DFT results

AgBS<sub>2</sub>, thin film exposing the (100) face, thickness ≈ 13 Å, indices referred to the ordered cell, O substituted for the outermost S / DFT-HSE06 / electron affinity (EA): 3.94 eV
ScTaO<sub>4</sub> (P2/m, no. 10), isolated sheet, 2 monolayers / TASK / electron affinity (EA): 3.62 eV
K<sub>2</sub>Na<sub>2</sub>HgAs<sub>2</sub> (11-20) (R-3m, no. 166), 5.3 Å thick film / BLYP / electron affinity (EA): 1.29 eV
cubic RhNaK<sub>2</sub>F<sub>6</sub> (110) (Fm-3m, No. 225), 5.9 Å film / HISS / electron affinity (EA): 1.85 eV
Y2CI2, sheet / HISS / electron affinity (EA): 4.39 eV
Tl<sub>2</sub>TiO<sub>3</sub> (100) (Pnma, no. 62), 12.6 Å thick film / DFT-HSE06 / electron affinity (EA): 2.29 eV
Bi<sub>3</sub>SbS<sub>2</sub>Te<sub>4</sub> (Pm, no. 6), isolated sheet, 1-layer / HISS (remark: doubtful) / electron affinity (EA): 4.39 eV
Ag<sub>2</sub>CdGeSe<sub>3</sub>Te (010) (Cm, no. 8), 8.4 Å thick film / DFT (LDA) / electron affinity (EA): 4.76 eV
Hg<sub>2</sub>SeTe (100) (Pmn2<sub>1</sub>, no. 31), 4.5 Å thick film / LAK / electron affinity (EA): 3.88 eV
VSCl (C2/m, no. 12), isolated sheet, 1-layer / r²SCAN+D3(BJ) / electron affinity (EA): 5.14 eV
Rb<sub>2</sub>NaRhBr<sub>6</sub>, thin film exposing the (10-10) face, ca. 13 Å thick, in the ordered crystal's own setting / DFT-r2SCAN / electron affinity (EA): 3.68 eV
BaCu<sub>2</sub>Te<sub>2</sub> (010) (Pnma, no. 62), 8.8 Å thick film / HSEsol / electron affinity (EA): 2.43 eV
TlCdBr<sub>3</sub> (001) (Pnma, no. 62), 22.8 Å thick film / WC / electron affinity (EA): 3.38 eV
K<sub>2</sub>PuCl<sub>6</sub> (110) (C2/m, no. 12), 11.7 Å thick film / DFT-PBEsol / electron affinity (EA): 5.54 eV
α-CuGaO<sub>2</sub> (10-10), 5.1 Å thick film / HISS+SOC / electron affinity (EA): 5.02 eV
InGa<sub>2</sub>Te<sub>2</sub>Se (Cm, no. 8), isolated sheet, 2 monolayers / HSE06+D3 / electron affinity (EA): 3.56 eV